First-principles data

amorphous 4:2:3 indium-gallium-zinc oxide, O atom (bonded to 1 In, 2 Ga and 1 Zn; 3.18 Å from the defect) at an O vacancy holding two H (charge +2; as one H on metal and a hydroxyl; the missing O was bonded to 3 In; nearest metals In at 2.0 Å, In at 2.2 Å, In at 2.2 Å, Ga at 3.0 Å and Zn at 3.1 Å) / DFT (r2SCAN) (remark: such values missed their lab check; a learned potential made the glass) / ¹⁷O quadrupole coupling C_Q (eQV_zz/h): -1.71 MHz / electric-field-gradient (EFG) asymmetry η: 0.67
InGaZnO$_4$ with an amorphous structure, O atom (bonded to 2 In and 1 Ga; 3.69 Å from the defect) at an O vacancy holding one H (charge +1; as H on metal; the missing O was bonded to 3 In and 1 Ga; nearest metals In at 1.9 Å, In at 2.1 Å, Ga at 2.4 Å, In at 2.4 Å and Ga at 3.3 Å) / LAK on r²SCAN geometries (remark: such values missed their lab check; a learned potential made the glass; includes a lasting rearrangement of the glass) / ¹⁷O quadrupole coupling C_Q (eQV_zz/h): 4.14 MHz
gallium zinc oxide (amorphous, 5 Ga per 1 Zn), O atom (bonded to 2 Ga and 2 Zn; 3.67 Å from the defect) at an O vacancy (charge 0; the missing O was bonded to 2 Ga and 2 Zn; nearest metals Ga at 1.5 Å, Ga at 1.7 Å, Zn at 2.5 Å, Zn at 2.6 Å and Ga at 3.3 Å) / DFT (r2SCAN) (remark: such values missed their lab check; a learned potential made the glass) / ¹⁷O quadrupole coupling C_Q (eQV_zz/h): 4.07 MHz / electric-field-gradient (EFG) asymmetry η: 0.10
indium gallium oxide (amorphous, 2 In per 1 Ga), O atom (bonded to 3 In and 1 Ga at 2.00 to 2.27 Å), non-defective cell, melt-quench realization 2 / r²SCAN with semicore states (remark: such values missed their lab check; a learned potential made the glass) / ¹⁷O quadrupole coupling C_Q (eQV_zz/h): -1.90 MHz
amorphous 2:1:3 indium-gallium-zinc oxide, O atom (bonded to 1 Ga and 3 Zn; 2.93 Å from the defect) at interstitial H (charge -1; as a hydroxyl; nearest metals Zn at 2.5 Å, Zn at 2.6 Å, In at 2.7 Å, In at 2.9 Å and Zn at 2.9 Å) / DFT (r2SCAN) (remark: such values missed their lab check; a learned potential made the glass; it may ionize in a larger cell; metals trap two of the electrons, and in HSE06 such forms are almost never as stable as charge +1; the sign means little, as η is near 1) / ¹⁷O quadrupole coupling C_Q (eQV_zz/h): 4.63 MHz / electric-field-gradient (EFG) asymmetry η: 0.96
gallium zinc oxide (amorphous, 2 Ga per 1 Zn), O atom (bonded to 2 Ga and 1 Zn; 4.00 Å from the defect) at interstitial H (charge -1; as a hydroxyl; nearest metals Zn at 2.4 Å, Zn at 2.5 Å, Zn at 2.6 Å, Zn at 2.8 Å and Ga at 2.8 Å) / DFT (r2SCAN) (remark: such values missed their lab check; a learned potential made the glass; metals trap two of the electrons, and in HSE06 such forms are almost never as stable as charge +1; includes a lasting rearrangement of the glass) / ¹⁷O quadrupole coupling C_Q (eQV_zz/h): 5.33 MHz / electric-field-gradient (EFG) asymmetry η: 0.59
amorphous 1:1:2 indium-gallium-zinc oxide, O atom (bonded to 3 In; 3.09 Å from the defect) at an O vacancy holding one H (charge +1; as H on metal; the missing O was bonded to 1 In, 1 Ga and 2 Zn; nearest metals Zn at 1.9 Å, Zn at 1.9 Å, In at 2.3 Å, Ga at 2.9 Å and Ga at 3.6 Å) / DFT (r2SCAN) (remark: such values missed their lab check; a learned potential made the glass) / ¹⁷O quadrupole coupling C_Q (eQV_zz/h): 2.95 MHz / electric-field-gradient (EFG) asymmetry η: 0.14
indium zinc oxide (amorphous, 1 In per 1 Zn), O atom (of a hydroxyl; neighbours Zn at 2.04 Å (which has 4 O), Zn at 2.05 Å (4 O), In at 2.24 Å (6 O); H at 0.970 Å; 0.97 Å from the defect) at interstitial H (charge +1; as a hydroxyl; nearest metals Zn at 2.5 Å, Zn at 2.5 Å, In at 2.8 Å, In at 2.9 Å and In at 3.1 Å) / DFT (r2SCAN) (remark: such values missed their lab check; a learned potential made the glass) / ¹⁷O quadrupole coupling C_Q (eQV_zz/h): -6.91 MHz / electric-field-gradient (EFG) asymmetry η: 0.29
amorphous 3:1:2 indium-gallium-zinc oxide, O atom (bonded to 3 In; 3.98 Å from the defect) at interstitial H (charge -1; as a hydroxyl; nearest metals In at 2.7 Å, In at 2.8 Å, In at 2.8 Å, Ga at 2.9 Å and Zn at 3.3 Å) / LAK on r²SCAN geometries (remark: such values missed their lab check; a learned potential made the glass; it may ionize in a larger cell; metals trap two of the electrons, and in HSE06 such forms are almost never as stable as charge +1) / ¹⁷O quadrupole coupling C_Q (eQV_zz/h): 4.06 MHz
In$_2$O$_3$ with an amorphous structure, O atom (bonded to 3 In; 3.11 Å from the defect) at an O vacancy holding one H (charge -1; as H on metal; the missing O was bonded to 3 In; nearest metals In at 1.4 Å, In at 1.9 Å, In at 2.3 Å, In at 3.1 Å and In at 3.8 Å) / LAK on r²SCAN geometries (remark: such values missed their lab check; a learned potential made the glass; metals trap two of the electrons, and in HSE06 such forms are almost never as stable as charge +1) / ¹⁷O quadrupole coupling C_Q (eQV_zz/h): 4.82 MHz
Ga$_2$O$_3$ with an amorphous structure, O atom (bonded to 3 Ga at 1.83 to 2.07 Å), non-defective cell, melt-quench realization 3 / DFT (r2SCAN) (remark: such values missed their lab check; a learned potential made the glass) / ¹⁷O quadrupole coupling C_Q (eQV_zz/h): 4.30 MHz / electric-field-gradient (EFG) asymmetry η: 0.37
indium zinc oxide (amorphous, 1 In per 3 Zn), O atom (bonded to 1 In and 3 Zn; 3.86 Å from the defect) at interstitial H (charge +1; as a hydroxyl; nearest metals Zn at 2.5 Å, Zn at 2.5 Å, Zn at 2.6 Å, Zn at 2.6 Å and Zn at 2.6 Å) / DFT (r2SCAN) (remark: such values missed their lab check; a learned potential made the glass; includes a lasting rearrangement of the glass) / ¹⁷O quadrupole coupling C_Q (eQV_zz/h): -2.42 MHz / electric-field-gradient (EFG) asymmetry η: 0.48
indium gallium oxide (amorphous, 1 In per 2 Ga), O atom (bonded to 1 In and 2 Ga; 2.61 Å from the defect) at interstitial H (charge +1; as a hydroxyl; nearest metals Ga at 2.4 Å, Ga at 2.4 Å, Ga at 2.7 Å, Ga at 2.8 Å and Ga at 3.0 Å) / LAK on r²SCAN geometries (remark: such values missed their lab check; a learned potential made the glass; includes a lasting rearrangement of the glass) / ¹⁷O quadrupole coupling C_Q (eQV_zz/h): 4.69 MHz
indium zinc oxide (amorphous, 2 In per 1 Zn), O atom (bonded to 1 In and 3 Zn; 2.73 Å from the defect) at an O vacancy holding two H (charge 0; as two H on metals; the missing O was bonded to 2 In and 2 Zn; nearest metals In at 2.1 Å, Zn at 2.2 Å, Zn at 2.3 Å, In at 2.3 Å and Zn at 3.3 Å) / HSE06 on r²SCAN geometries (remark: such values missed their lab check; a learned potential made the glass) / ¹⁷O quadrupole coupling C_Q (eQV_zz/h): -0.89 MHz
amorphous In-Ga-Zn oxide (In:Ga:Zn = 2:1:1), O atom (bonded to 2 In, 1 Ga and 1 Zn at 1.86 to 2.53 Å), defect-free, quenched sample 6 / LAK on r²SCAN geometries (remark: such values missed their lab check; a learned potential made the glass) / ¹⁷O quadrupole coupling C_Q (eQV_zz/h): -2.34 MHz
amorphous 1:2:1 indium-gallium-zinc oxide, O atom (bonded to 2 Ga and 1 Zn; 3.80 Å from the defect) at interstitial H (charge -1; as H on metal; nearest metals Ga at 1.5 Å, Ga at 2.7 Å, In at 2.8 Å, Ga at 3.0 Å and Ga at 3.0 Å) / DFT (r2SCAN) (remark: such values missed their lab check; a learned potential made the glass; usually not the lowest form at this charge; includes a lasting rearrangement of the glass) / ¹⁷O quadrupole coupling C_Q (eQV_zz/h): 5.65 MHz / electric-field-gradient (EFG) asymmetry η: 0.43